First-principles data

Rb2CuCl2Br2 (space group Cmce), (001) facet, film thickness 7.1 Å; r2SCAN; conduction band minimum below the vacuum level 5.34 eV
BaMgBiH (space group P4/nmm); PET-OMAD-S (machine-learned potential); average volume per atom 25.3 Å^3/atom
Sr2P (space group Fd-3m), (001) facet, film thickness 6.2 Å; optB88-vdW; work function Φ 2.69 eV
Sr2Ag2ZrS5 (space group C2/m); optB88-vdW; average electron effective mass 0.47 m0
Hf6In5Sb (space group Cmmm), (010) surface, 6.6 Å film; mBEEF (remark: doubtful: it includes the strain energy of another functional's geometry); specific surface energy 1.34 J/m²
Mg4As3 (space group I-43d), Pb substituting for Mg, 1 in 16; PBEsol+SOC; substitutional energy 1.38 eV
La2Ag3Zn4In (space group P-4m2), neutral La on the Ag site (4-fold site), 30-atom supercell; r2SCAN; N(E) within ~0.4 eV of EF 0.633 states/eV per atom
Y5Ru2Ga (space group Fmmm), Ge atom occupying a Ga lattice site, 1 in every 4 substituted; PBEsol; substitutional energy -0.55 eV
scheelite-type BaMoO4, Ga atom occupying a Mo lattice site, 12.5% Ga substitution; r2SCAN+rVV10; total spin moment per cell 3 Bohr magnetons; largest on-site spin moment 0.640 Bohr magnetons
Rh3Bi2S2 (space group I2_13), neutral H at an interstitial site, pure-element reservoirs, 28-atom supercell; BEEF-vdW (remark: doubtful: it includes the strain energy of another functional's geometry); formation energy E_f 0.81 eV
Ti4RuPd (space group P4/mmm); PBEsol; average volume per atom 15.1 Å^3/atom
Sn8C4AsPSe2 (space group Imm2); PBEsol; average bond length from P to its 6 closest atoms 2.733 Å
YInO3 (space group Pnma), Ti atom occupying an In lattice site, 1 in every 8 substituted; r2SCAN; total spin moment per cell 1 Bohr magnetons; largest on-site spin moment 0.715 Bohr magnetons
HfZr3NbN5 (space group R3m), neutral missing N atom (site 4 of 5), pure-element reservoirs, 30-atom supercell; MACE-MPA-0 (machine-learned potential); formation energy E_f 2.84 eV
Sc5FeZn4 (space group P4/mmm); SevenNet-l3i5 (machine-learned potential); lowest optical-branch frequency at the BZ center (negative for an imaginary mode) 22.59 cm^-1
La2Rh4ZnGa3 (space group P-4m2), neutral missing Ga atom (5-fold site), 30-atom supercell; r2SCAN; N(E) within ~0.4 eV of EF 0.452 states/eV per atom